First-principles data

We ran r2SCAN-L on Ge3Si7 [R3m] (+1.5% biaxial strain in the (0001) plane, other dimensions held) and found that its E_strain is 5.256 meV atom⁻¹ and its half-trace of the in-plane stress tensor (compression negative) is 3.150 GPa.
We ran r²SCAN on calcium indate [Cmcm, No. 63] (biaxial ε_∥ = +0.5%, (100) plane) and found that its E_strain is 0.647 meV atom⁻¹ and its half-trace of the in-plane stress tensor (compression negative) is 1.630 GPa.